Se [Pmma], +1.5% biaxial strain in the (001) plane by PBE+D3(BJ) (remark: doubtful: it relaxed to a cell whose proportions differ from the given one's by over 8%) -> lowest zone-center optical phonon frequency (negative if imaginary) -25.04 1/cm
1T-SnSe2 [P-3m1], +1.5% uniaxial strain along [11-20], other dimensions held by MACE-MPA-0+D3(BJ) (machine-learned potential) -> lowest zone-center optical phonon frequency (negative if imaginary) 115.3 1/cm
Cs3BrI2 [P4/mmm], +1.5% biaxial strain in the (001) plane, other dimensions held by PBEsol -> lowest zone-center optical phonon frequency (negative if imaginary) 23.04 1/cm
Cs2BaPbI6 [P4/mmm] by MACE-MPA-0+D3(BJ) (machine-learned potential) -> lowest zone-center optical phonon frequency (negative if imaginary) -29.93 1/cm
Li2AgSb [#63], +2.4% biaxial strain in the (001) plane, other dimensions held by PBE -> lowest zone-center optical phonon frequency (negative if imaginary) 25.30 1/cm
AlN by PBE -> lowest zone-center optical phonon frequency (negative if imaginary) 238.0 1/cm
MgIn2N2F2 [F-43m] by SevenNet-0 (machine-learned potential) -> lowest zone-center optical phonon frequency (negative if imaginary) 16.50 1/cm
In4PAsSb2 [#8] by MACE-MPA-0 (machine-learned potential) -> lowest zone-center optical phonon frequency (negative if imaginary) 39.92 1/cm
NbTaN2 [P-3m1], on the lattice of HfTaN2 by PET-OMat-S (machine-learned potential) -> lowest zone-center optical phonon frequency (negative if imaginary) 126.0 1/cm
Ti3SnC4 [#215] by GFN1-xTB (tight binding) -> lowest zone-center optical phonon frequency (negative if imaginary) 130.2 1/cm
Mg4SnSiO8 [#156] by MACE-MPA-0 (machine-learned potential) -> lowest zone-center optical phonon frequency (negative if imaginary) 94.79 1/cm
GeSnO3 [#38] by PBE -> lowest zone-center optical phonon frequency (negative if imaginary) -218.7 1/cm
wurtzite BN, +1.2% uniaxial strain along [1-100] by PBE -> lowest zone-center optical phonon frequency (negative if imaginary) 470.3 1/cm, average electronic part of the relative permittivity 4.630, long-wavelength index of refraction (isotropic average) 2.152 [experiment: unstrained BN (cubic): electronic permittivity 4.5 (polycrystal, 298 K, hot-pressed compact of crystallites, infrared reflectivity oscillator analysis); unstrained BN (zincblende, F-43m): refractive index 2.1]
CaGaSiH [P3m1] by PET-OMAD-S (machine-learned potential) -> lowest zone-center optical phonon frequency (negative if imaginary) 158.3 1/cm
Al6PAs5 [#8] by GFN1-xTB (tight binding) -> lowest zone-center optical phonon frequency (negative if imaginary) 45.79 1/cm
RhPtGa2 [#123] by PBEsol -> lowest zone-center optical phonon frequency (negative if imaginary) 73.76 1/cm
Hg4SeTe3 [R3m] by Stillinger-Weber (force field) -> lowest zone-center optical phonon frequency (negative if imaginary) 26.52 1/cm
In3P2Sb [#44] by PBE+D3(BJ) -> lowest zone-center optical phonon frequency (negative if imaginary) 44.05 1/cm
Hf2Cd [#139] by rev-vdW-DF2 -> lowest zone-center optical phonon frequency (negative if imaginary) 85.16 1/cm
HfSSe [#10], +3% biaxial strain in the (100) plane by PBE+D3(BJ) -> lowest zone-center optical phonon frequency (negative if imaginary) 52.86 1/cm
Mg5Cd2O7 [#12] by SevenNet-0 (machine-learned potential) -> lowest zone-center optical phonon frequency (negative if imaginary) 108.7 1/cm
SrGaGeH [#156] by PBEsol -> lowest zone-center optical phonon frequency (negative if imaginary) 117.6 1/cm
MnZnTe2 [R-3m] by PBE -> lowest zone-center optical phonon frequency (negative if imaginary) 31.97 1/cm
CdZnSSe [#156], +1% biaxial strain in the (0001) plane by PBE -> lowest zone-center optical phonon frequency (negative if imaginary) 47.44 1/cm